DFT results

crystal; system; method; remark; result
C substituting for one Ru atom in the first layer of the Ru(10-10) surface; off-site relaxation of C; BEEF-vdW on rescaled rev-vdW-DF2 geometries; the same calculation in rev-vdW-DF2 missed its lab check on pure metals; "substitution energy of C for Ru (C referenced to gas-phase CH4 minus 2 H2, Ru to solid Ru) 2.53 eV; segregation energy E_seg with respect to the same type of site at a depth of 4.6 Å (negative if this site is favoured) -2.02 eV"
Cl in place of one Ni atom 3.8 Å below the Si-terminated NiSi2(111) surface; Cl relaxes off the site; RPBE on rescaled rev-vdW-DF2 geometries; the same calculation in rev-vdW-DF2 missed its lab check on pure metals; E_sub (Cl from HCl(g) − ½ H2(g), Ni to FM bulk Ni) 5.69 eV
Mo(100) slab with a single Ge-for-Mo substitution at 1.4 Å depth; -; RPBE on rescaled rev-vdW-DF2 geometries; "the same calculation in rev-vdW-DF2 missed its lab check on pure metals; run without spin, though it may be magnetic"; "substitution energy E_sub (Ge on the Mo site, elemental solid reference states) 0.46 eV; segregation energy E_seg with respect to the same type of site at a depth of 4.6 Å (negative if this site is favoured) -0.01 eV"
substitutional Hf at the Co site 3.8 Å below the Si-terminated CoSi2(111) surface; off-site relaxation of Hf; BEEF-vdW on rescaled rev-vdW-DF2 geometries; "the same calculation in rev-vdW-DF2 missed its lab check on pure metals; the thin clean slab is slightly more stable with its upper planes slid; a host atom moved far off its site"; E_f(Hf_Co) vs. solid Hf and FM bulk Co 1.88 eV
S_Ir in IrAl(110) (Al/Ir-terminated, site depth 2.3 Å); off-site relaxation of S; RPBE on rescaled rev-vdW-DF2 geometries; "the same calculation in rev-vdW-DF2 missed its lab check on pure metals; metastable, as the impurity lies over 1 eV lower away from the site"; "energy to replace one iridium atom with sulfur, using gaseous H2S minus H2 as the source and solid iridium as the sink 3.14 eV; segregation energy E_seg with respect to the same type of site at a depth of 4.4 Å (negative if this site is favoured) -0.98 eV"
C substituting for one Nb atom in the first layer of the Nb(110) surface; off-site relaxation of C; BEEF-vdW on rescaled rev-vdW-DF2 geometries; the same calculation in rev-vdW-DF2 missed its lab check on pure metals; "substitution energy of C for Nb (C referenced to gas-phase CH4 minus 2 H2, Nb to solid Nb) 1.53 eV; segregation energy E_seg with respect to the same type of site at a depth of 4.6 Å (negative if this site is favoured) -1.59 eV"
Si in place of one Ni atom 1.7 Å below the Ni/Si-terminated NiSi(111) surface; axes b < a < c; RPBE on rescaled rev-vdW-DF2 geometries; "the same calculation in rev-vdW-DF2 missed its lab check on pure metals; metastable, as the impurity lies lower away from the site"; "E_f(Si_Ni) vs. solid Si and FM bulk Ni 1.92 eV; segregation energy E_seg with respect to the same type of site at a depth of 4.0 Å (negative if this site is favoured) -0.35 eV"
single Ru-for-Ti substitution 4.6 Å deep in the Si/Ti-terminated C54-TiSi2(131) slab; crystal axes a, b, c in order of increasing length; rev-vdW-DF2; this method missed its lab check on pure metals; substitution energy E_sub (Ru on the Ti site, elemental solid reference states) 0.37 eV
one silicon atom incorporated at the zirconium lattice site 1.1 Å below the ZrSi2 (021) surface terminated by silicon; axes c < a < b; BEEF-vdW on rescaled rev-vdW-DF2 geometries; the same calculation in rev-vdW-DF2 missed its lab check on pure metals; substitution energy E_sub (Si on the Zr site, elemental solid reference states) 3.37 eV
γ-TiAl(110) slab with one As-for-Al substitution in the top atomic layer of its Al-terminated surface; Miller indices refer to the four-atom cell; RPBE on rescaled rev-vdW-DF2 geometries; the same calculation in rev-vdW-DF2 missed its lab check on pure metals; "reaction energy of As-for-Al substitution by AsH3 gas, with 3/2 H2(g) and solid Al as by-products -1.49 eV; segregation energy E_seg with respect to the same type of site at a depth of 5.5 Å (negative if this site is favoured) -0.99 eV"
substitutional Ge at the Ti site 4.0 Å below the Al-terminated Al3Ti(110) surface; off-site relaxation of Ge; RPBE on rescaled rev-vdW-DF2 geometries; the same calculation in rev-vdW-DF2 missed its lab check on pure metals; substitution energy E_sub (Ge on the Ti site, elemental solid reference states) 1.97 eV
Hf in place of one Rh atom 3.7 Å below the Rh(100) surface; -; RPBE on rescaled rev-vdW-DF2 geometries; the same calculation in rev-vdW-DF2 missed its lab check on pure metals; substitution energy E_sub (Hf on the Rh site, elemental solid reference states) -2.25 eV
Ir(111) slab with a single Sb-for-Ir substitution at 2.2 Å depth; -; BEEF-vdW on rescaled rev-vdW-DF2 geometries; the same calculation in rev-vdW-DF2 missed its lab check on pure metals; "reaction energy of Sb-for-Ir substitution by SbH3 gas, with 3/2 H2(g) and solid Ir as by-products -0.39 eV; segregation energy E_seg with respect to the same type of site at a depth of 4.4 Å (negative if this site is favoured) -0.24 eV"
Hf-substituted RuAl(100) (Al-terminated, one Al → Hf, site depth 5.8 Å); -; r²SCAN+rVV10 on rescaled rev-vdW-DF2 geometries; the same calculation in rev-vdW-DF2 missed its lab check on pure metals; substitution energy E_sub (Hf on the Al site, elemental solid reference states) -0.47 eV
W(110) slab with a single C-for-W substitution at 4.4 Å depth; off-site relaxation of C; BEEF-vdW on rescaled rev-vdW-DF2 geometries; the same calculation in rev-vdW-DF2 missed its lab check on pure metals; substitution energy of C for W (C referenced to gas-phase CH4 minus 2 H2, W to solid W) 4.40 eV
Ti in place of one Rh atom 0.2 Å below the Al/Rh-terminated RhAl(110) surface; -; r²SCAN+rVV10 on rescaled rev-vdW-DF2 geometries; the same calculation in rev-vdW-DF2 missed its lab check on pure metals; "substitution energy E_sub (Ti on the Rh site, elemental solid reference states) 1.70 eV; segregation energy E_seg with respect to the same type of site at a depth of 4.3 Å (negative if this site is favoured) -0.84 eV"
F_Ti in Ti5Si3(0001) (Si/Ti-terminated, site depth 5.1 Å); off-site relaxation of F; BEEF-vdW on rescaled rev-vdW-DF2 geometries; the same calculation in rev-vdW-DF2 missed its lab check on pure metals; E_f(F_Ti) vs. HF(g) − 0.5 H2(g) and solid Ti 1.70 eV
O_Ti in TiSi(210) (Si/Ti-terminated, site depth 0.4 Å); axes b < c < a, O relaxes off the site; r²SCAN+rVV10 on rescaled rev-vdW-DF2 geometries; "the same calculation in rev-vdW-DF2 missed its lab check on pure metals; metastable, as the impurity lies over 1 eV lower away from the site"; "energy to replace one titanium atom with oxygen, using gaseous H2O minus H2 as the source and solid titanium as the sink 2.02 eV; segregation energy E_seg with respect to the same type of site at a depth of 5.1 Å (negative if this site is favoured) -1.51 eV"
substitutional Ga at the Ir site 0.6 Å below the Si-terminated IrSi(011) surface; shortest axis b, longest axis c, gallium relaxes out of the lattice site; BEEF-vdW on rescaled rev-vdW-DF2 geometries; the same calculation in rev-vdW-DF2 missed its lab check on pure metals; reaction energy of Ga-for-Ir substitution by GaH3 gas, with 3/2 H2(g) and solid Ir as by-products -0.79 eV
B in place of one Si atom 4.5 Å below the Si-terminated hexagonal MoSi2(10-11) surface; -; r²SCAN+rVV10 on rescaled rev-vdW-DF2 geometries; the same calculation in rev-vdW-DF2 missed its lab check on pure metals; reaction energy of B-for-Si substitution by BH3 gas, with 3/2 H2(g) and solid Si as by-products 0.50 eV
Ga in place of one Si atom in the top plane of the Si-terminated tetragonal WSi2(112) surface; -; rev-vdW-DF2; this method missed its lab check on pure metals; "reaction energy of Ga-for-Si substitution by GaH3 gas, with 3/2 H2(g) and solid Si as by-products -1.83 eV; segregation energy E_seg with respect to the same type of site at a depth of 4.4 Å (negative if this site is favoured) -0.98 eV"
C-substituted ScSi(010) (Sc-terminated, one Sc → C, site depth 4.8 Å); axes c < a < b, C relaxes off the site; RPBE on rescaled rev-vdW-DF2 geometries; "the same calculation in rev-vdW-DF2 missed its lab check on pure metals; run without spin, though it may be magnetic; metastable, as the impurity lies lower away from the site"; substitution energy of C for Sc (C referenced to gas-phase CH4 minus 2 H2, Sc to solid Sc) 6.16 eV
Sn_Co in CoAl(110) (Al/Co-terminated, site depth 2.1 Å); -; r²SCAN+rVV10 on rescaled rev-vdW-DF2 geometries; "the same calculation in rev-vdW-DF2 missed its lab check on pure metals; the slab may have a lower magnetic state; metastable, as a structure with a displaced host atom lies over 1 eV lower"; "substitution energy (Sn taken from solid α-Sn, Co returned to ferromagnetic solid Co) 2.88 eV; segregation energy E_seg with respect to the same type of site at a depth of 4.1 Å (negative if this site is favoured) -1.35 eV"
I in place of one Si atom 0.4 Å below the Si-terminated NbSi2(10-12) surface; I relaxes off the site; r²SCAN+rVV10 on rescaled rev-vdW-DF2 geometries; the same calculation in rev-vdW-DF2 missed its lab check on pure metals; "E_f(I_Si) vs. HI(g) − 0.5 H2(g) and solid Si -1.39 eV; segregation energy E_seg with respect to the same type of site at a depth of 4.1 Å (negative if this site is favoured) -4.67 eV"